DFT results

C10H10Br2Cl4N2O2U (C2/m) was studied in r2SCAN+rVV10, where its energy above hull equals 200 meV/atom, its cohesive energy equals 4.76 eV/atom, its density equals 2.70 g/cm³ and its formation energy with spin-orbit coupling equals -0.566 eV/atom.

Within r²SCAN, CrCm2N4 (Pnma) is found to have a mean Bader charge (Cr) of 1.74 e, a mean Bader charge (Cm) of 1.94 e and a mean Bader charge (N) of -1.40 e.

Within r²SCAN, UO2(IO3)2 (P21/c) is found to have a mean Bader basin volume (U) of 14.3 Å³, a mean Bader basin volume (I) of 17.2 Å³ and a mean Bader basin volume (O) of 16.1 Å³.

Within r²SCAN, ZrTi2NiPd3As4 (Pm) is found to have a nearest neighbours (Ni–As) of 2.38 Å, a nearest neighbours (Pd–As) of 2.44 Å, a nearest neighbours (Ti–As) of 2.57 Å and a nearest neighbours (Zr–As) of 2.68 Å.

Within r²SCAN, Ru2InSn (P4/mmm) is found to have a unscreened plasma energy of free electrons of 5.75 eV, a least unscreened plasma energy over polarisations of 5.68 eV, a lowest plasmon of 16.53 eV, a sunlight absorbed by an opaque piece of 48 %, a daylight through a 10 nm film of 26 % and a width of hyperbolic range of 0.00 eV.

Ca3Au3Si (C2/m) was studied in r²SCAN, where its volume equals 23.4 Å³ per atom.

TlNiInCl6 (P312) was studied in HSE, where its theoretical least direct gap equals 3.90 eV and its theoretical band gap with spin-orbit coupling equals 3.78 eV.

Within r2SCAN+rVV10, SrYAuSe3 (P21/m) is found to have an electron density of states mass of 0.35 m_e, an effective density of conduction states at 300 K of 5.1e+18 per cm³, a distance to the next conduction band of 0.60 eV, a hole mass of 0.61 m_e, a hole density of states mass of 1.2 m_e and an effective density of valence states at 300 K of 3.4e+19 per cm³.